First-principles data

transition state in the aqueous cleavage of the Si-H bond of SiH3-H by HF with H3O⁺, 3 further explicit waters, etchant at 1 mol/L, its parts already together, direct path with no adduct; at this point: Si-F forms, Si-H breaks and 3 H transfers by ωB97M-V/SMD//B3LYP-D4 -> Wiberg bond order between the central Si and the leaving H 0.55, IAO atomic charge at the Si centre 0.82 e, IAO partial charge of the leaving hydrogen atom -0.28 e, Wiberg bond index of the forming Si–F bond 0.36